Simulation summary

At the HSE12s level, NiInSn (No. 46) (remark: doubtful: the cell and its end members may not have kept one structure) shows a mixing enthalpy with respect to I4/mcm NiIn₂ and I4/mcm NiSn₂ of -17.01 meV per atom.